DFT results

We ran DFT-r2SCAN on Ta2W2Ru (C2/m) and found that its average distance from the Ru site to its 8 nearest neighbors is 2.761 Å.